We ran r2SCAN on the (10-11) surface of Mg14AlSn in P-6m2 and found that its surface formation energy is 0.67 J/m^2.
When Sr4CaCl10 in I4/m is calculated with r2SCAN+rVV10, the G is 15 GPa and the Young's modulus (Y) is 40 GPa.
We ran r2SCAN+rVV10 on Bi$_{3}$AcS$_{6}$ (100) in P2$_{1}$/m and found that its surface formation energy is 0.51 J/m^2.
When In$_{2}$MgGeN$_{4}$ in Pc is calculated with HSE06, the calculated energy band gap is 2.12 eV.
We ran r2SCAN+U on Ba3NiO4 in R-3 and found that its E$_{form}$ is -2.40 eV/atom.
When WO(PO4) in P21 is calculated with r2SCAN+U+rVV10, the maximum on-site magnetic moment is 0.41 μB, the magnetic polarization J is 0.12 T and the magnetic energy difference ΔE = E$_{other}$ − E$_{FM}$ (lowest-energy other order) is 1 meV per magnetic atom.
When Mg2PN3 in Cmc21 is calculated with AFQMC on cohesion (against r2SCAN), the change in cohesive energy on going from DFT to auxiliary-field QMC is 0.00 eV/atom.
When Cd$_{2}$TeSe (112) in P-4m2 is calculated with r2SCAN+rVV10, the surface formation energy is 0.40 J/m^2.
We ran r2SCAN on zircon-type VScO$_{4}$ in I4$_{1}$/amd and found that its E$_{form}$ is -3.14 eV/atom.
When Y$_{2}$SiSe in I4$_{1}$/amd is calculated with r2SCAN+rVV10, the mean atomic volume is 24.4 Å^3/atom.
We ran r2SCAN+U on Mo4O11 in Pmc21 and found that its magnitude of the spin polarization at the Fermi level is 5 %.
When Ti$_{5}$Sb in P-62m is calculated with r2SCAN, the mean atomic volume is 17.7 Å^3/atom.
We ran r2SCAN on Ir$_{2}$CaSi$_{2}$ in I4/mmm (no spin) and found that its mass per unit volume is 9.58 g/cm³, its cohesive energy is 6.16 eV/atom and its density of states at the Fermi level is 0.255 per eV per atom.
When KO$_{3}$ in I4/mcm is calculated with r2SCAN, the μ_0M (r2SCAN) is 0.00 T.
When Be(OH)2 in P212121 is calculated with r2SCAN+rVV10, the mass per unit volume is 2.00 g/cm³, the ΔE vs. competing phases is -8 meV atom⁻¹ and the cohesive energy is 4.71 eV/atom. As measured, it has a density of 1.92 g/cm³ (behoite (β), natural mineral) and a cohesive energy of 517.98 kcal/mol (single crystal, atomization enthalpy at 298.15 K).
We ran r2SCAN+rVV10 on zinc-blende ZnSe in F-43m and found that its G is 30 GPa and its Young's modulus (Y) is 78 GPa. In experiments on it, the shear modulus is 29.1 GPa and the Young's modulus is 70.97 GPa.